r²SCAN gives Ba3In2O5Te [P4/mmm, tetragonal] an optical dielectric constant calculated with r2SCAN of 5.23.
r²SCAN gives BaY2O4 [Pnma, orthorhombic] an optical dielectric constant calculated with r2SCAN of 4.00.
r²SCAN predicts that Cs2In4O7 [P-31m] has an optical dielectric constant calculated with r2SCAN of 4.12.
r²SCAN gives Ag2CdSiS4 [I-42m, tetragonal] an optical dielectric constant calculated with r2SCAN of 5.86.
r²SCAN predicts that zinc-blende Ge0.5Si0.5 has an optical dielectric constant calculated with r2SCAN of 12.95.
r²SCAN predicts that RaMg2(AsO4)2 [R-3, rhombohedral] has an optical dielectric constant calculated with r2SCAN of 2.96.